First-principles data

1. reduced-density amorphous InGaZnO$_4$ (ρ = 5.24 g cm⁻³), O atom (bonded to 1 In, 1 Ga and 1 Zn; 3.16 Å from the defect) at interstitial H (charge -1; as H on metal; nearest metals Zn at 1.6 Å, Zn at 1.7 Å, Ga at 2.7 Å, Zn at 3.1 Å and In at 3.1 Å): r2SCAN meta-GGA (remark: such values missed their lab check; a learned potential made the glass; usually not the lowest form at this charge) nuclear quadrupole coupling constant C_Q of ¹⁷O 3.58 MHz, η (EFG) 0.86